First-principles data

| Compound | Space group | Functional | Remark | Mixing energy relative to Ta₃Ir and Ta₃Rh in the Pm-3n structure [meV/atom] |
|---|---|---|---|---|
| Ta6IrRh | Pm-3 | OFR2 | doubtful: it includes the strain energy of another functional's geometry | 0.588 |
| cubic RhIr₃Ta₁₂ | Fm-3 | OFR2 | doubtful: it includes the strain energy of another functional's geometry | 0.188 |